Calculated properties

formula, symmetry, case, functional, remark, result
aqueous-phase reaction of F⁻ with Si(SiH3)F2-SiH3 (Si cluster model) that breaks the Si-Si bond, -, "microsolvated by 3 extra waters, 1 mol/L etchant, associative route", DLPNO-CCSD(T)/CBS//B3LYP-D4 plus ωB97M-V/SMD solvation, this method missed its lab check; the change with temperature is unreliable, log10 of the Eyring rate constant per bond (s⁻¹) at 80 °C and 1 M etchant 2.9
RhSi, Pnma, B migration by the interstitial mechanism, PBEsol on rescaled r²SCAN geometries, not checked against measurements, migration energy for three-dimensional diffusion excluding zero-point energy 1.63 eV; energy barrier to diffusion in 3D with zero-point vibrational energy from r2SCAN 1.59 eV
loss of C6H6 from Mo(C6H6)(CO) to give Mo(CO) in the gas phase, -, -, r²SCAN-D4//ωB97X-D3(BJ), not checked against measurements, 0 K bond dissociation energy 2.47 eV
COH* on Ni/Si-terminated NiSi(111), -, -, rev-vdW-DF2, -, net atoms-in-molecules (AIM) charge of the adsorbate -1.42 e; adsorption-induced work function change at a coverage of one adsorbate per 1.16 nm² -0.08 eV; upper end of the adsorbate's harmonic vibrational spectrum 3562 cm^-1
gas-phase formation of the bare Si⁺ ion via e⁻ + Si(SiCl3) → Si⁺ + SiCl3 + 2e⁻, -, -, PBE0-D3(BJ)//ωB97X-D3(BJ), not checked against measurements, thermochemical threshold at 0 K 10.99 eV
an isolated pair of neutral Y and Cd atoms, -, "lowest electronic state found, relative to the separate atoms", scalar-relativistic LDA, not checked against measurements, interaction energy at a separation of 0.7 Å 931.3 eV; interaction energy at a separation of 0.8 Å 557.1 eV; interaction energy at a separation of 0.9 Å 337.5 eV; interaction energy at a separation of 1 Å 211.2 eV; interaction energy at a separation of 1.1 Å 136.4 eV; interaction energy at a separation of 1.2 Å 90.19 eV
"atomic H adsorbed on hydroxylated monoclinic HfO2(-111), with 2.3 terminal OH, 2.3 bridging OH and 2.3 H2O per nm²", -, θ = 0.76 nm⁻², RPBE-D3//r²SCAN+rVV10, not checked against measurements, "adsorption energy, defined as E(adsorbate/surface) − E(surface) − E(free adsorbate) -0.37 eV; binding energy relative to ½ H2 (negative = more stable than ½ H2) 1.92 eV"
aqueous reaction with reactants CH3C(O)OOH and SiH2(OH)(SnH3) and products CH3COOH and SiH2(OH)(OSnH3), -, "in pure water, 1 M undissociated molecules, continuum solvation only", LC-ωPBE-D3(BJ)/SMD//B3LYP-D4, checked against only a few measurements, Gibbs free energy change for the reaction at 25 °C -456.9 kJ/mol
C-type yttrium sesquioxide, -, "V_O-V_O, charge +1, spin 1/2, about C2 symmetry, nucleus: O with 4 Y at 2.18 to 2.35 Å, 5.45 Å from the atom with the most spin, mean of 2 alike", DD-PBE0 on HSE06 geometries, -, ¹⁷O isotropic hyperfine coupling constant -6.03 MHz; ¹⁷O axial hyperfine parameter b with A∥ = a + 2b -0.93 MHz; C_Q(¹⁷O) -0.74 MHz; net spin within the atom's Voronoi cell 0.006 electrons
non-crystalline In–Ga–Zn oxide with [In]:[Ga]:[Zn] = 1:3:6, -, "O atom (bonded to 1 In and 3 Zn; 3.94 Å from the defect) at interstitial H (charge +1; as a hydroxyl; nearest metals Zn at 2.4 Å, Zn at 2.5 Å, Zn at 2.5 Å, Zn at 2.6 Å and Ga at 2.8 Å)", DFT (r2SCAN), "not checked against measurements; a learned potential made the glass; without the cell's charged background, about 0.2 eV higher per unit of positive charge; with the core hole its sign may differ", "O 1s binding energy shift without final-state effects, relative to the O average in the defect-free film 0.39 eV; initial-state O 1s core-level binding energy shift relative to the same atom in the defect-free structure 0.15 eV"
"otherwise H-covered Si(001)-2×1, with one C atom just under the site", -, "reaction Cl* + H* → HCl(g) (recombinative desorption) at neighbouring atoms of two dimers in one row (Si-Cl and Si-H), 2.36 nm² cell", transition-state theory on HSE06-D3(BJ)//r²SCAN+rVV10, r2SCAN+rVV10 missed its lab check on barriers; the products lie above the transition state; the saddle may be that of another motion, lg(k/s⁻¹) at 400 °C -9.1; lg(k/s⁻¹) at 600 °C -3.8; lg(k/s⁻¹) at 800 °C -0.6; lg(k/s⁻¹) at 1000 °C 1.7
wurtzite AlN with B on 2.08% of the cation sites, -, "stress-free, one quasi-random Al47BN48 cell, single domain", DFT-LDA, not checked against measurements, "e33 1.64 C/m2; e31 -0.66 C/m2; e15 -0.35 C/m2; piezoelectric stress constant e31,f of a clamped thin film -1.15 C/m2"
Cu(111) (clean surface), -, "H2 adsorbed on a full inhibitor layer of methanethiol (bound by MeSH → CH3S* + ½ H2; 6.1 per nm²), supercell area 1.48 nm², p_gas = 10 Pa", transition-state theory on r²SCAN+rVV10, this method missed its lab check on layers' densities and losses, "log10(equilibrium coverage) of the molecularly adsorbed species at 250 °C, as a fraction of sites and with reactions neglected -7.9"
"near-interfacial N-DB (backed by 2 Si, H added) in the Si3N4/Si(001) stack", -, distance from interface 1 into the amorphous Si3N4: 3.4 Å, HISS, one site in one model; a lower structure may be missing; not checked against measurements, "energy of passivation with H2 molecules as the source or sink of atoms (E_F midway between the Si VBM and CBM, negative if exothermic) -1.56 eV"
gaseous TaCl3(NMe2)⁺, -, "singlet, cation of: trichloro(dimethylamido)tantalum", ωB97X-D3(BJ), -, zero-point energy 2.370 eV
aqueous cleavage of the Si-O bond of Si(CH=CH2)(OH)2-OSiH3 (a cluster model of a low-k film or a silane's monolayer) by F⁻, -, "microsolvated by 3 extra waters, 1 mol/L etchant, associative route", ωB97M-V/C-PCM//B3LYP-D4, this method missed its lab check; the change with temperature is unreliable, log10 of the Eyring rate constant per bond (s⁻¹) at 80 °C and 1 M etchant 2.7
Hf2CuGe4, "Cmcm, no. 63", "r2SCAN-relaxed structure, c < a < b", DFT (r2SCAN), -, ballistic conductance per unit area across the (001) plane 0.377 ×10¹⁵ S/m²; ballistic conductance per unit area across the (100) plane 0.410 ×10¹⁵ S/m²; ballistic conductance per unit area across the (010) plane 0.189 ×10¹⁵ S/m²; ballistic conductance per unit area across the (110) plane 0.409 ×10¹⁵ S/m²; ballistic conductance per unit area across the (101) plane 0.363 ×10¹⁵ S/m²; ballistic conductance per unit area across the (011) plane 0.376 ×10¹⁵ S/m²
the gas-phase dissociative ionization e⁻ + SeCl3 → SeCl2 + Cl⁺ + 2 e⁻, -, -, r²SCAN-D4//ωB97X-D3(BJ), not checked against measurements, thermochemical threshold at 0 K 14.50 eV
Mo at the Ru(0001)/TiN(111) coincidence interface with Ti-terminated TiN, -, "area per solute 1.01 nm², supercell with 16:13 surface cells, rotation angle 13.9°, in-plane strains in TiN of 0.3% and 0.3%", RPBE, "the same calculation in r2SCAN missed its lab check; an idealized interface, with no sites tried inside the TiN; the conductor would break within itself first", "free-surface minus interface segregation energy per solute atom (Rice-Wang, negative = embrittling), with the solute on the TiN fracture surface 2.13 eV"
the reaction CH3CH2CH2CH2* → CH3CH2CH2CH* + H* on Ru/Si-terminated CsCl-type RuSi(110), -, -, harmonic transition-state theory on rev-vdW-DF2, this method missed its lab check on barriers, log10 k_fwd (s⁻¹) at 200 °C 5.7; log10 k_fwd (s⁻¹) at 300 °C 7.0; log10 k_fwd (s⁻¹) at 400 °C 7.9; base-10 logarithm of the per-site reverse rate constant in s⁻¹ at 300 °C and unit coverages 9.8
bare Rh(111) slab, -, "C atom (in C2H6Al; bonded to 3 H and Al) of reacted AlHMe2 (split into C2H6Al (on Rh) and H (on Rh)), θ = 1.01 nm⁻²", r²SCAN on r²SCAN+rVV10 geometries, other products may be lower, ground-state Bader charge of C -0.71 e; atoms-in-molecules (AIM) charge on C with the core vacancy present and its charge counted -1.36 e; extra electrons in the adsorbate's Bader volumes with the core hole relative to the ground state (overestimate of charge transfer) 0.55
alpha-cristobalite SiO2 (101) surface carrying 4.9 × 10¹⁴ single silanols/cm², -, "band of the C-C stretch of CH bonded to two C (mixed with the skeletal bend at CH bonded to two C; bend of CH bonded to two C; the 4th highest in wavenumber of 4 such; one mode per cell) at the reacting site after the step O-H* + SiPh(OMe)3 → O-SiPh(OMe)2* + MeOH, cell covering 1.6 square nanometres", DFT (PBEsol), such values missed their lab check in r2SCAN+rVV10; the product may have lower forms, ν̃_harm 1026 cm^-1
Ru(0001) (clean surface), -, "reaction Hf(OiPr)4 → C12H27HfO4* + H* (by C-H scission; Hf(OiPr)4 = tetraisopropoxohafnium) at a full inhibitor layer of (dimethylamino)trimethylsilane (bound by SiMe3(NMe2) → SiC5H14N* + ½ H2; 1.9 per nm²), cell footprint 1.57 nm²", r²SCAN+rVV10, "not checked against measurements; an unconfirmed saddle; the inhibitors move aside, over an unknown barrier", "energy of the transition state with respect to the separated reactants -0.02 eV; activation barrier relative to the adsorbed state 0.41 eV; change in transition-state energy due to the inhibitor (inhibited − uninhibited, most favorable site on each) 2.78 eV"
CO(a) → C(a) + O(a) step on an Al3Ta(110) slab with Al termination, -, -, RPBE//rev-vdW-DF2, -, "activation energy from the adsorbed reactant 1.10 eV; E_a,app (from the gas-phase reactant) 0.59 eV"